Calculated properties

Q: What does PBE give for CdLi₃(110) surface (Fm3̄m) (slab thickness = 7.0 Å) (remark: doubtful: it includes the strain energy of another functional's geometry)?
A: The surface formation energy is 0.62 J/m^2.

Q: What does PBEsol give for Cd₃SeTe₂(100) surface (I4̄m2) (slab thickness = 4.5 Å)?
A: The surface formation energy is 0.25 J/m^2.